Calculated properties

Formula	Symmetry	Theory	Calculated direct QP gap (G₀W₀+SOC) [eV]	Calculated energy of the minimum direct gap above E_g in G₀W₀ with SO coupling [eV]
CsF3 (caesium trifluoride)	Pnnm	G0W0 from r2SCAN (with r2SCAN's spin-orbit coupling added)	7.11	0.20
SrF2	Pnma	G0W0 from r2SCAN (with r2SCAN's spin-orbit coupling added)	11.32	0.00
AgLiF4	C2/m	G0W0 from r2SCAN (with r2SCAN's spin-orbit coupling added)	4.54	0.24
WTlF7	R3	G0W0 from r2SCAN (with r2SCAN's spin-orbit coupling added)	7.02	0.10
Cs2AuBr	Fm-3m	G0W0 from r2SCAN (with r2SCAN's spin-orbit coupling added)	5.15	0.07
CdBiO2I	Cmcm	G0W0 from r2SCAN (with r2SCAN's spin-orbit coupling added)	2.68	0.00
Sr2AsBr	R-3m	G0W0 from r2SCAN (with r2SCAN's spin-orbit coupling added)	2.53	0.03
BaHfSe3	Pnma	G0W0 from r2SCAN (with r2SCAN's spin-orbit coupling added)	1.37	0.00
PdBrCl	P21/c	G0W0 from r2SCAN (with r2SCAN's spin-orbit coupling added)	1.86	0.03
MgRa2TeO6	P63mc	G0W0 from r2SCAN (with r2SCAN's spin-orbit coupling added)	5.18	0.00
BaAlBO4	P21/c	G0W0 from r2SCAN (with r2SCAN's spin-orbit coupling added)	7.52	0.06
Na2S2O7 (sodium pyrosulphate)	C2	G0W0 from r2SCAN (without spin-orbit coupling, for such light atoms)	9.44	0.04
Zn(OH)2	P212121	G0W0 from r2SCAN (with r2SCAN's spin-orbit coupling added)	6.16	0.00
Mg2Tl3F7	I4/mmm	G0W0 from r2SCAN (with r2SCAN's spin-orbit coupling added)	6.09	0.28
LaPCl	P21/c	G0W0 from r2SCAN (with r2SCAN's spin-orbit coupling added)	2.17	0.58
CsRb4F5	P4/m	G0W0 from r2SCAN (with r2SCAN's spin-orbit coupling added)	10.28	0.00
Hg3S2F2	I213	G0W0 from r2SCAN (with r2SCAN's spin-orbit coupling added)	3.65	0.23
RbTaF6 (rubidium hexafluorotantalate(V))	P42/mcm	G0W0 from r2SCAN (with r2SCAN's spin-orbit coupling added)	11.23	0.00
MoSi2P4	P63/mmc	G0W0 from r2SCAN (with r2SCAN's spin-orbit coupling added)	1.15	0.00
La4O4Se3	Amm2	G0W0 from r2SCAN (with r2SCAN's spin-orbit coupling added)	2.58	0.04
KIOF4	P1	G0W0 from r2SCAN (with r2SCAN's spin-orbit coupling added)	8.68	0.17
TaMg2LuN4	P4122	G0W0 from r2SCAN (with r2SCAN's spin-orbit coupling added)	1.66	0.00
Se2S	C2	G0W0 from r2SCAN (with r2SCAN's spin-orbit coupling added)	2.37	0.13
zinc-blende ZnSe	F-43m	G0W0 from r2SCAN (with r2SCAN's spin-orbit coupling added)	2.65	0.00